## wurtzite aluminium nitride, Si_Al–V_Al pair
HSE06 results
transition level ε(1+/2+) measured from the VBM: 0.24 eV
transition level ε(1+/2+) measured down from the CBM: 5.36 eV
transition level ε(0/1+) measured from the VBM: 1.34 eV
transition level ε(0/1+) measured down from the CBM: 4.26 eV
transition level ε(1-/0) measured from the VBM: 2.04 eV
transition level ε(1-/0) measured down from the CBM: 3.56 eV

## 4H-SnS2 (space group P63mc), N on S's site, site 2b at 1/3 2/3 0.38
HSE06 results
transition level ε(1+/3+) measured from the VBM: 0.78 eV
transition level ε(1+/3+) measured down from the CBM: 1.37 eV
transition level ε(0/1+) measured from the VBM: 1.18 eV
transition level ε(0/1+) measured down from the CBM: 0.98 eV
transition level ε(1-/0) measured from the VBM: 1.36 eV
transition level ε(1-/0) measured down from the CBM: 0.79 eV

## monoclinic Cs3 Pm1 Pr2 S6 (space group C2/m), point defect F_S, lattice site 4i, frac. coords [0.23, 0, 0.69]
HSE06 results
remark: 4f levels left out
transition level ε(0/1+) measured from the VBM: 2.96 eV
transition level ε(0/1+) measured down from the CBM: 0.04 eV

## monoclinic F1 K5 O13 Si4 Y2 (space group P21/m), point defect Cl_O, on the 2e position, fractional coordinates 0.72, 0.25, 0.49
DD-RSH-CAM results
transition level ε(1-/1+) measured from the VBM: 6.58 eV
transition level ε(1-/1+) measured down from the CBM: 2.05 eV

## trigonal Cd2 Na14 O9 (space group P-3), point defect H_i
HSE06 results
transition level ε(0/1+) measured from the VBM: 2.79 eV
transition level ε(0/1+) measured down from the CBM: 0.09 eV

## monoclinic S5 Se1 Sr6 (space group C2/m), point defect F_Se
DD-RSH-CAM results
transition level ε(0/1+) measured from the VBM: 3.77 eV
transition level ε(0/1+) measured down from the CBM: 0.38 eV

## monoclinic As3 P1 Sn2 Zn2 (space group C2), point defect V_As, at (0, 0.77, 0), Wyckoff 2a
DD-RSH-CAM results
remark: further charges may be stable
transition level ε(0/1+) measured from the VBM: 0.55 eV
transition level ε(0/1+) measured down from the CBM: 0.51 eV
transition level ε(1-/0) measured from the VBM: 0.77 eV
transition level ε(1-/0) measured down from the CBM: 0.29 eV

## triclinic B4 O11 Sc2 Sr2 (space group P-1), point defect N_O, at (0, 0, 0), Wyckoff 1a
r2SCAN with HSE06 band edges results
remark: further charges may be stable
transition level ε(1-/0) measured from the VBM: 2.61 eV
transition level ε(1-/0) measured down from the CBM: 3.85 eV

## α-Al2O3 (space group R-3c), Ca on Al's site next to Zn on Al's site
HSE06 results
remark: the host may rearrange around Ca_Al–Zn_Al(+2); the host may rearrange around Ca_Al–Zn_Al(+1)
transition level ε(1+/2+) measured from the VBM: 0.27 eV
transition level ε(1+/2+) measured down from the CBM: 7.84 eV

## anti-La2O3-type Mg3Sb2, point defect Mg_i
r2SCAN+rVV10 with HSE06 band edges results
remark: further charges may be stable
transition level ε(1+/2+) measured from the VBM: 0.60 eV
transition level ε(1+/2+) measured down from the CBM: 0.02 eV
transition level ε(0/1+) measured from the VBM: 0.62 eV
transition level ε(0/1+) measured down from the CBM: 0.00 eV

## Ag2InAlSe4 (space group I-4), Er on Ag's site, site 2a at 0 0 0
r2SCAN+rVV10 with HSE06 band edges results
remark: further charges may be stable; 4f levels left out
transition level ε(0/2+) measured from the VBM: 1.37 eV
transition level ε(0/2+) measured down from the CBM: 0.24 eV

## monoclinic Bi2 Ca1 O4 (space group C2/c), point defect Sn_Bi, 8f site at (0.08, 0.26, 0.99)
HSE06 results
transition level ε(0/1+) measured from the VBM: 1.77 eV
transition level ε(0/1+) measured down from the CBM: 1.90 eV
transition level ε(1-/0) measured from the VBM: 1.88 eV
transition level ε(1-/0) measured down from the CBM: 1.79 eV